Simulation summary

According to DFT-r2SCAN, YAgO3 (Pbcm, No. 57) has a G-modulus of 46.7 GPa, a Young modulus of 124 GPa, a lateral contraction ratio ν of 0.33, a ρ of 6.16 g/cm3, a B of 114 GPa and an elastic anisotropy index Aᵁ of 2.4. According to DFT-r2SCAN, Ni7SnSb2 (I4/mmm, No. 139) has a formation enthalpy of -0.07 eV per atom. At the DFT-r2SCAN level, TlUTeO6 (Imma) shows a Tl 6s orbital occupancy per atom of 1.9, a VBM-referenced center of mass of the occupied Tl 6s partial DOS of -4.81 eV, a Tl 6p orbital occupancy per atom of 0.4, a VBM-referenced center of mass of the occupied Tl 6p partial DOS of -4.20 eV, a U 6d orbital occupancy per atom of 1.6 and a VBM-referenced center of mass of the occupied U 6d partial DOS of -4.81 eV. According to DFT-r2SCAN, L12 CoNi3 has a K0 of 213 GPa. At the DFT-r2SCAN level, NaMgAlCl6 (P-31c, No. 163) shows an Al 3p orbital occupancy per atom of 1.5, a Cl 3p orbital occupancy per atom of 5.6 and a VBM-referenced center of mass of the occupied Cl 3p partial DOS of -1.48 eV. According to r²SCAN+rVV10, La4GaBiO (Cmcm) has a magnetic moment per atom of 0.21 μB/atom. At the r²SCAN+U level, NaCe3Br8 (R-3m) shows a magnetic moment at the Ce site of 1.38 Bohr magnetons. At the DFT-r2SCAN level, PdPt2Ag (R-3m, No. 166) shows a worst-axis ρ0λ of 16.5 ×10⁻¹⁶ Ω m² and a current spin polarization of 4 %. According to r²SCAN+rVV10, Rb2Na2P2Se6 (C2/m, No. 12) has a Na NQCC (absolute value) of 0.114 MHz, a position of the highest-frequency peak in the sodium NQR spectrum of 0.060 MHz, an electric field gradient Vzz at P of 0.23 ×10²¹ V/m² and an electric field gradient asymmetry η at the phosphorus nucleus of 0.20. At the r²SCAN+rVV10 shifted to the HSE06 gap level, CsCaAsS4 (P2_1/m, No. 11) shows a direct absorption onset at α = 1 μm⁻¹ of 3.34 eV, a theoretical offset of the absorption onset above the band gap of 0.24 eV, a direct absorption onset at α = 10 μm⁻¹ of 3.92 eV, an absorption coefficient at 589 nm from direct transitions of 0.00 per μm and an ideal PCE at 0.5 μm absorber thickness (direct transitions only) of 2.0 %. At the DFT-r2SCAN level, BiScWO6 (P-31c, No. 163) shows a formation enthalpy of -2.48 eV per atom. According to DFT-r2SCAN, Ba2CoNi4Ge4 (C2/m, No. 12) has a magnetic moment per atom of 0.00 μB/atom. At the DFT-r2SCAN level, MnFeCo6 (Amm2) (remark: metallic, and in good metals electrons carry most of the heat) shows a bulk modulus divided by modulus of rigidity of 1.79, a longitudinal elastic wave velocity (vl) of 6.27 km s⁻¹, a speed of sound (transverse waves) of 3.55 km s⁻¹, a vm of 3.95 km s⁻¹, a Debye temperature TD of 523 K and a minimum lattice thermal conductivity κ_min of 1.5 W m-1 K-1. At the r²SCAN+rVV10 level, C6H15NO4 (P-3, No. 147) shows an energy offset between the first and second valence bands of 0.00 eV. According to DFT-r2SCAN, V3CoIr6 (P2_1/m, No. 11) has a nearest-neighbour Co–Ir distance of 2.57 Å, a nearest-neighbour V–Ir distance of 2.59 Å and a closest Ir–Ir contact distance of 2.64 Å. At the DFT-r2SCAN level, green phase Lu211 shows a me*[010] of 5.5 mₑ and an electron effective mass along a of 16 mₑ. At the DFT-r2SCAN level, Nb2IrGa3 (P6_3/mmc, No. 194) shows a mean Nb Bader volume of 15.7 Å3, a mean Ir Bader volume of 20.9 Å3 and a mean Ga Bader volume of 13.2 Å3. At the DFT-r2SCAN level, Y2NbIr3 (P6_3/mmc, No. 194) shows an elastic constant C11 of 304 GPa, an elastic constant C12 of 107 GPa, an elastic constant C13 of 130 GPa, an elastic constant C33 of 320 GPa and an elastic constant C44 of 39.1 GPa. At the DFT-r2SCAN level, BaCuSi2As3 (Pnma, No. 62) shows a Cu NQCC (absolute value) of 29.1 MHz, a position of the highest-frequency peak in the copper NQR spectrum of 14.6 MHz, an electric field gradient Vzz at Si of -2.42 ×10²¹ V/m² and an electric field gradient asymmetry η at the silicon nucleus of 0.26. According to DFT-HSE06, CsK2TaTe4 (I-42m, No. 121) has a theoretical Eg^dir of 1.88 eV, a theoretical band gap with SOC of 1.76 eV and a theoretical Eg^dir (with SOC) of 1.76 eV. According to r²SCAN+rVV10, BaYAgTe2S (Cmcm) has an electron band mass of 0.50 mₑ. At the DFT-r2SCAN level, Fr3GaF6 (Fm-3m, No. 225) shows an electric field gradient Vzz at Ga of 0.00 ×10²¹ V/m², an electric field gradient Vzz at F of 7.48 ×10²¹ V/m² and an electric field gradient asymmetry η at the fluorine nucleus of 0.00. According to DFT-r2SCAN, ZrAg9 (C2/m, No. 12) has a formation enthalpy of 0.01 eV per atom. According to DFT-r2SCAN, MgTi2Pt2CuZn2 (P-4m2, No. 115) has an average Mg Bader charge of 1.55 e, an average Ti Bader charge of 1.40 e, an average Pt Bader charge of -2.07 e, an average Cu Bader charge of -0.26 e and an average Zn Bader charge of 0.02 e. According to DFT-r2SCAN, Ti5Nb2Au (I4/mmm) has a G-modulus of 37.5 GPa, a Young modulus of 103 GPa, a lateral contraction ratio ν of 0.37, a ρ of 7.59 g/cm3, a B of 134 GPa and an elastic anisotropy index Aᵁ of 0.19. At the r²SCAN+rVV10 level, P4S3 (phosphorus sesquisulfide) (Pnma, No. 62) shows an electron effective mass along c of 0.71 mₑ, an electron effective mass along a of 2.0 mₑ and a me*[010] of 2.4 mₑ. At the r²SCAN+rVV10 shifted to the HSE06 gap level, CsTlGa2Br8 (R-3) shows a refractive index extrapolated to infinite wavelength of 1.85, an ε∞ of 3.43, a 589 nm refractive index of 1.90, a Δn (long-wavelength limit) of 0.010, a birefringence (λ = 589 nm) of 0.012 and an Abbe number of 26. At the DFT-r2SCAN level, Cs4TlPu3O12 (C2/m) shows a nearest-neighbour Pu–O distance of 1.82 Å, a nearest-neighbour Tl–O distance of 2.62 Å and a nearest-neighbour Cs–O distance of 3.16 Å. At the r²SCAN with spin–orbit coupling level, ScHBr2 (P63/mmc) shows a spin-splitting energy ΔE (VB) of 0.00 meV, a valence-band spin-splitting constant of 0.00 eV Å, a SOC-induced conduction-band spin splitting of 0.00 meV and a k-linear conduction-band spin-splitting coefficient of 0.00 eV Å. At the DFT-r2SCAN level, CaTi2N3 (Immm, No. 71) shows an Im ε_inter at ħω = 0.5 eV of 5.9, an Im ε_inter at ħω = 0.75 eV of 9.3, an Im ε_inter at ħω = 1 eV of 12, an Im ε_inter at ħω = 1.25 eV of 8.0, an Im ε_inter at ħω = 1.5 eV of 8.1 and an Im ε_inter at ħω = 2 eV of 4.9. According to DFT-HSE06, KScSiSe4 (P2_1/m, No. 11) has a theoretical bandgap of 2.29 eV. According to r²SCAN+rVV10, HfZrBiSb (P-6m2) has an ωp of 2.27 eV, an rms electron group velocity at EF of 3.75 ×10⁵ m/s, a figure of merit ρ0λ of 38.3 ×10⁻¹⁶ Ω m², a min. plasma freq. of 1.79 eV, an ωp,max of 2.47 eV and a best-axis ρλ of 33.2 ×10⁻¹⁶ Ω m².